Crystal	System	Theory	Remark	Surface-normal component of the infrared intensity per cell [km/mol]
α-cristobalite SiO2(101) with 4.9 single silanols per nm²	band of the bend of OH bonded to Si (mixed with the motion of the slab's own bonds; the lower in wavenumber of 2 such; one mode per cell) at the reacting site after the step O-SiMe3* + ZnEt2 → O-ZnEt* + SiMe3Et (earlier: SiMe3(NMe2) binds at O-H and loses NMe2 as HNMe2), 1.6 nm² cell	GGA-PBEsol	not checked against measurements; the product may have lower forms; less sure, as it couples to atoms that were held	26
hydroxylated α-Al<sub>2</sub>O<sub>3</sub>(0001) with a bridging OH density of 15.3 nm⁻²	band of the symmetric Mo-F stretch of F bonded to Mo (one mode per cell) at the reacting site before the step O-H* + (O)2MoF4* → (O)3MoF3* + HF (earlier: MoF6 binds at O-H and loses F as HF, then the grafted group loses F as HF to another O-H), in-plane cell area of 1.4 nm²	rev-vdW-DF2	not checked against measurements; less sure, as it couples to atoms that were held	45
Mo(110) (clean)	band of the wag of H bonded to Mo and Si (the lower in wavenumber of 2 such; one mode per cell) at the reacting site before the step SiH2Cl* → SiH2* + Cl* (earlier: SiH2Cl2 dissociates at its bond to Cl), in-plane cell area of 1.1 nm²	GGA-PBEsol	not checked against measurements	0.0
H/Si(110) (H-capped everywhere but the reacting site)	band of the bend of SiH bonded to three Si (8 modes per cell) at the reacting site after the step GaCl3(g) → GaCl2* + Cl* (at two bonded surface atoms (bare Si and bare Si)), in-plane cell area of 1.3 nm²	GGA-PBEsol	not checked against measurements; the product may have lower forms	2.9
a-InGaZnO<sub>4</sub> with 6.9 surface OH sites per nm²	band of the antisymmetric deformation of CH3 bonded to C (6 modes per cell) at the reacting site after the step O-H* + Si(OEt)4 → O-Si(OEt)3* + EtOH, in-plane cell area of 1.2 nm²	GGA-PBEsol	not checked against measurements; one small patch, and a learned potential made the glass; the product may have lower forms	7.7
Ir(111) (clean)	band of the C-O stretch of CO bonded to Co and Ir (one mode per cell) at the reacting site after the step CoCp(CO)2 → Co(C5H5)(CO)* + CO*, in-plane cell area of 1.0 nm²	rev-vdW-DF2	not checked against measurements; the product may have lower forms	62
hydroxylated (-111)-oriented monoclinic HfO<sub>2</sub> surface with 2.3 × 10¹⁴ terminal and 2.3 × 10¹⁴ bridging OH per cm²	band of the Si-O stretch of O bonded to three Hf and Si (mixed with the Hf-O stretch of O bonded to Hf and Si; one mode per cell) at the reacting site after the step O-H* + Si(nPr)Cl3 → O-Si(nPr)Cl2* + HCl, in-plane cell area of 1.3 nm²	r2SCAN+rVV10	not checked against measurements; the product may have lower forms	76
NH<sub>2</sub>/NH-terminated β-Si<sub>3</sub>N<sub>4</sub>(0001) (6.0 NH<sub>2</sub> nm⁻², 6.0 NH nm⁻²)	band of the C-C stretch of CH2 bonded to C and Si (mixed with the rock of CH3 bonded to C; the higher in wavenumber of 2 such; one mode per cell) at the reacting site after the step N-H* + Si(nPr)(OMe)3 → N-Si(nPr)(OMe)2* + MeOH, in-plane cell area of 1.5 nm²	GGA-PBEsol	not checked against measurements; the product may have lower forms	2.1
Rh(111) (clean)	band of the C-C stretch of CH bonded to two C and Ru (the higher in wavenumber of 2 such; 2 modes per cell) at the reacting site after the step RuCp2 → Ru(C5H5)* + C5H5*, in-plane cell area of 1.0 nm²	GGA-PBEsol	not checked against measurements; the product may have lower forms	0.2
TiN(111), with a full layer of O in the places of the next N, and H on one O in three	band of the rock of CH3 bonded to Si (mixed with the antisymmetric Si-C stretch of CH3 bonded to Si; the 2nd highest in wavenumber of 3 such; 2 modes per cell) at the reacting site after the step O-H* + SiMe3(NMe2) → O-SiMe3* + HNMe2, 0.9 nm² cell	r2SCAN+rVV10	not checked against measurements; an idealized termination; the product may have lower forms	0.0
Co(0001) (clean)	band of the rock of CH2 bonded to C and S (mixed with the rock of CH3 bonded to C; one mode per cell) at the reacting site after the step EtSH → SEt* + H* (EtSH dissociates at a bond to H), in-plane cell area of 0.8 nm²	GGA-PBEsol	not checked against measurements; the product may have lower forms	0.0
Ru(0001) (clean)	band of the antisymmetric Ru-O stretch of O bonded to C and three Ru (mixed with the skeletal bend at Ru bonded to O and 9 Ru; 2 modes per cell) at the reacting site before the step OMe* → O* + CH3* (earlier: OMe is adsorbed alone), in-plane cell area of 1.0 nm²	r2SCAN+rVV10	not checked against measurements	0.0
Ge(100)-(2×1) with coadsorbed SH and H (one pair per dimer, all SH along one edge of the dimer row)	band of the Mo-O stretch of O bonded to Mo (the lower in wavenumber of 2 such; one mode per cell) at the reacting site after the step S-H* + MoO2Cl2 → S-MoO2Cl* + HCl, in-plane cell area of 1.3 nm²	r2SCAN+rVV10	not checked against measurements; the product may have lower forms	22
ZB ZnS(110) at a coverage of 1 H<sub>2</sub>S per top-layer Zn (2/3 as H<sub>2</sub>S*, 1/3 as SH* + H*)	band of the antisymmetric Hf-Cl stretch of Cl bonded to Hf (one mode per cell) at the reacting site after the step S-H* + HfCl4 → S-HfCl3* + HCl, in-plane cell area of 1.2 nm²	r2SCAN+rVV10	not checked against measurements; the product may have lower forms	4.2
(001) facet of monoclinic ZrO<sub>2</sub> hydroxylated to 7.5 bridging OH sites per nm²	band of the bend of OH bonded to two Zr (the highest in wavenumber of 3 such; 2 modes per cell) at the reacting site before the step O-H* + HfCl4 → O-HfCl3* + HCl, in-plane cell area of 1.1 nm²	r2SCAN+rVV10	not checked against measurements	4.0
GaN(10-10), with one NH2 on each top Ga and one H on each top N	band of the bend of NH bonded to three Ga (12 modes per cell), 1.0 nm² cell	r2SCAN+rVV10	not checked against measurements	1.6